First-principles data

compound; space group; system; method; surface energy [J/m^2]
LuTlS₂(11-20) surface; R-3m, rhombohedral; 3.9 Å film; r²SCAN; 0.5